DFT results

Crystal  Space group  System  experiment  Method  Remark  Result
AlB$_{2}$P$_{2}$As(100)  I$\bar{4}$m2  d$_{slab}$ = 6.9 Å  -  HSE12  -  calculated band gap 0.38 eV
Zr3Ti3GaSb2  P-62m  Pb substituting for Sb, 1 in 6  -  r2SCAN+SOC  -  density of states within about 0.4 eV of the Fermi level 0.576 states/eV per atom
intermetallic Ca$_{2}$Pd$_{6}$Sn(0001)  P$\bar{3}$m1  d$_{slab}$ = 17.9 Å  -  WC  -  density of states within about 0.2 eV of the Fermi level 0.361 states/eV per atom
θ-aluminium oxide  C2/m  -  band gap 7.4 eV (θ)  PBE0@PBE  -  calculated band gap 7.31 eV
intermetallic Ta$_{5}$Pt(100)  C2/m  d$_{slab}$ = 14.4 Å  -  DFT-r2SCAN  -  density of states within about 0.2 eV of the Fermi level 0.918 states/eV per atom
Sr2Au3Ga4Bi  C222  Zn substituting for Au (5-fold site), 1 in 9  -  DFT-PBEsol  -  substitution energy 0.76 eV
intermetallic ScHfRuCo  P4mm  -  -  DFT-PBEsol  -  energy of formation -0.55 eV per atom
cesium ytterbium iodide (CsYbI$_{3}$)  Pnma  (100) face, d$_{slab}$ = 8.6 Å  -  r2SCAN+rVV10  doubtful: it includes the strain energy of another functional's geometry  surface energy 0.28 J/m²